P-31m Li2ZrF6(10-10) on P3221 SiO2(01-11) by r²SCAN+rVV10 with HSE06 band edges → valence offset (film less substrate) -1.44 eV, conduction offset (film less substrate) -0.324 eV
SiC(100) [F-43m] on cubic BaO(100) by r²SCAN+rVV10 with HSE06 band edges → valence offset (film less substrate) -0.533 eV, conduction offset (film less substrate) -1.54 eV
rhombohedral BiAlO3(11-20) on orthorhombic Sb2S3(100) by r²SCAN+rVV10 with HSE06 band edges → valence offset (film less substrate) -1.94 eV, conduction offset (film less substrate) -0.0490 eV
monoclinic Nb2O5(100) on tetragonal CdAs2(100), fit 2 by r²SCAN+rVV10 with HSE06 band edges → valence offset (film less substrate) -3.79 eV, conduction offset (film less substrate) -0.595 eV